According to PBEsol, Sn incorporated on the Al sublattice in LaNi4Al [P-6m2, no. 187] (substituted fraction x = 1/6) has a cell length a of 5.144 Å, a c of 3.844 Å, an avg. dopant–NN distance (6 neighbors) of 2.516 Å and a lattice volume change on a per-atom basis of 1.572 %.
According to r2SCAN, a 2D form of ordered W0.5Mo0.5S1.5Se0.5 has a cell length a of 3.219 Å, a b-axis length of 5.567 Å and a distance between the outermost atomic planes of 3.263 Å.